Computed values

[PBEsol ΔSCF on r2SCAN+rVV10 geometries] α-Al2O3 (0001) (hydroxylated, bridging OH: 15.3 nm⁻²), surface Al atom (bonded to 5 O, and to O of the adsorbate; 0.9 Å below the adsorbate-free surface's top heavy atom) beside the adsorbed product of the step OH* + MeSO3H → O3SMe* + H2O, surface coverage 0.73 nm⁻² (remark: its lab check passed, but had no case like this; the product may have lower forms): core-level Al 2p3/2 binding-energy shift (relative to the substrate's own line) = 0.30 eV